| formula | system | method | remark | molecular adsorption energy (negative if bound) [eV] |
|---|---|---|---|---|
| amorphous SiO2 with 4.1×10¹⁴ OH/cm² | MoO2Cl2 adsorbed on a full inhibitor layer of ethanol (bound by EtOH + OH* → C2H5O* + H2O; 3.4 per nm²), less one molecule per cell,, supercell area of 1.45 nm² | HSE06-D3(BJ)//r2SCAN+rVV10 | not checked against measurements; one patch of a glass that a learned potential made; the slab has a lower form | -0.73 |